First-principles data

- orthorhombic TlLu2CuS4 in Cmcm: r²SCAN mean Bader charge (Tl) 0.65 e, mean Bader charge (Lu) 1.98 e, mean Bader charge (Cu) 0.46 e, mean Bader charge (S) -1.27 e
- orthorhombic Y6CuS4 in Cmcm: r²SCAN width of hyperbolic range 0.00 eV, mean interband ε2 from 800 to 2500 nm 29
- triclinic C17H11NO in P-1: HSE calculated least direct gap 2.87 eV, calculated band gap with spin-orbit coupling 2.87 eV
- Na3PO4 in Pmn21: r²SCAN mean electron mass 0.53 electron masses
- orthorhombic MgZr2Rh2 in Immm: r²SCAN states at the Fermi level per eV per atom of its element (Zr 4d) 1.09, states at the Fermi level per eV per atom of its element (Rh 4d) 0.29
- cubic NaGdCu6O8 in Pm-3: r²SCAN+U net moment 0.00 μB per atom
- orthorhombic Y2Zn5Ge in Cmcm: r²SCAN permittivity at 633 nm (ε1) -1.2, permittivity at 633 nm (ε2) 22
- orthorhombic CaSi in Pnma: r²SCAN calculated band gap 0.00 eV
- La2GeTe in R-3m: r²SCAN+rVV10 nearest neighbours (La–Ge) 3.08 Å, nearest neighbours (La–Te) 3.31 Å
- tetragonal Ca2Pd4Sn3Bi in P-4m2: r²SCAN states at Fermi level with spin-orbit coupling 0.45 per eV per atom
- tetragonal Rb5Te3 in I4/m: r²SCAN+rVV10 gap slope with pressure -66.9 meV/GPa, calculated gap slope with log volume 1.08 eV, calculated least direct gap slope with log volume 0.80 eV, hydrostatic bulk modulus 16.2 GPa
- rhombohedral Pt2ZnGa4 in R-3m: r²SCAN shear modulus 13.2 GPa, Young's modulus 37.1 GPa, Poisson ratio 0.40, density 9.81 g/cm³, hydrostatic bulk modulus 49.6 GPa, universal anisotropy index 4.4